First-principles data

orthorhombic V₃B₄(001) grown on cubic SrTe(100) was studied in r²SCAN+rVV10, where its shortest film–substrate distance equals 2.89 Å and its dipole potential step across the interface equals 1.30 eV.
Within r²SCAN+rVV10 with HSE06 band edges, tetragonal Ni₃P(110) deposited on tetragonal ZnF₂(110) (remark: this method failed a lab check: a barrier's change between two metals on one substrate) is found to have an E_c − E_F at the interface of 1.48 eV and an E_F − E_v at the interface of 4.68 eV.
Within r²SCAN+rVV10, cubic Si(110) grown on rhombohedral LaAlO₃(101̄4) is found to have an ideal work of separation (W_sep) of 2.07 J m⁻², a shortest film–substrate distance of 1.75 Å and a dipole potential step across the interface of 2.46 eV.
Within r²SCAN, a film of crystalline Ni on ZrO₂, with 2 O/nm² at the interface (remark: a learned potential made the glass; this method failed its lab check) is found to have an effective gate work function φ_m,eff of 4.791 eV.
fcc Rh(110) grown on orthorhombic MgSiN₂(010) was studied in r²SCAN+rVV10 (remark: this method failed a lab check: work of separation), where its ideal work of separation (W_sep) equals 2.37 J m⁻².
Within r²SCAN+rVV10, tetragonal Sr₄As₂O(001) grown on cubic Si(100) is found to have an ideal work of separation (W_sep) of 1.21 J m⁻², a shortest film–substrate distance of 2.37 Å and a dipole potential step across the interface of -1.93 eV.
AlSb/In0.3125Al0.6875Sb on Al0.375Ga0.625Sb(001) was studied in HSE06 + SOC, where its barrier height for electrons going from AlSb to In₀.₃₁₂₅Al₀.₆₈₇₅Sb equals -0.001 eV, its barrier height for holes going from AlSb to In₀.₃₁₂₅Al₀.₆₈₇₅Sb equals -0.236 eV, its theoretical band gap of AlSb equals 1.489 eV and its theoretical band gap of In₀.₃₁₂₅Al₀.₆₈₇₅Sb equals 1.253 eV.
Within r²SCAN+rVV10 with dielectric-dependent hybrid r²SCAN band edges, a cubic CdS(100)/cubic InP(100) stack, coincidence cell 2 is found to have a barrier height for holes going from CdS to InP of -0.83 eV. When the interface of InP with CdS is measured, the valence band offset is 0.77 eV (InP's edge is the higher, (110) face, crystalline CdS on InP(110), photoemission).
a cubic BaZrO₃(100)/cubic PbSe(100) stack was studied in r²SCAN+rVV10 with HSE06 band edges, where its barrier height for holes going from BaZrO₃ to PbSe equals -2.57 eV.
Within r²SCAN with HSE06 band edges, a CaPb₃ contact on Si(001) (remark: this method failed its lab check) is found to have an E_c − E_F at the interface of 0.22 eV and an E_F − E_v at the interface of 0.90 eV.
Pmmn Ag3Sn(001) on I41/a NbO2(100) was studied in r²SCAN+rVV10 (remark: this method failed a lab check: work of separation), where its ideal work of separation (W_sep) equals 0.71 J m⁻².
Within r²SCAN+rVV10 with HSE06 band edges, Fddd TiGe2(111) on 6H SiC(10-10) (remark: this method failed a lab check: a barrier's change between two metals on one substrate) is found to have an E_c − E_F at the interface of 1.28 eV and an E_F − E_v at the interface of 1.64 eV.
substitutional Ge on the In site at the TiN(001)/InP(001) interface (1.43×10¹⁴ cm⁻²) was studied in HSE06 (remark: a nearly equal site gives another shift; the Fermi level reaches a band edge; an idealized interface; the same calculation in r2SCAN failed its lab check on Si and Ge), where its Schottky barrier height for electrons equals 0.09 eV and its hole Schottky barrier height equals 1.26 eV.
Within r²SCAN+rVV10, mullite-type Bi₂Al₄O₉(010) grown on hexagonal WS₂(0001) is found to have an ideal work of separation (W_sep) of 0.18 J m⁻², a shortest film–substrate distance of 3.45 Å and a dipole potential step across the interface of 0.00 eV.
orthorhombic Ag₂SiO₃(010) grown on orthorhombic Cs₂P₃(001) was studied in r²SCAN+rVV10, where its ideal work of separation (W_sep) equals 0.92 J m⁻², its shortest film–substrate distance equals 2.40 Å and its dipole potential step across the interface equals 4.04 eV.
a Na contact on AlGaSb₂(001) was studied in r²SCAN with HSE06 band edges (remark: this method failed a lab check: a barrier's change between two contacts on one III–V crystal; this method failed a lab check: a barrier's change between two nitrides or other such compounds on Si or Ge), where its E_c − E_F at the interface equals 0.72 eV and its E_F − E_v at the interface equals 0.13 eV.